First-principles data

ωB97M-V/SMD//B3LYP-D4 with no outer waters gives [Cr(SO4)(H2O)5]+ in aqueous media (octahedral, quartet, ligand bound by 1 sulfuryl O; ligand, in any protonation state: sulfate) a Wiberg bond order from Cr to the ligand's sulfuryl O of 0.51, a lowest Wiberg bond order from Cr to water of 0.31 and a highest Wiberg bond order from Cr to water of 0.38.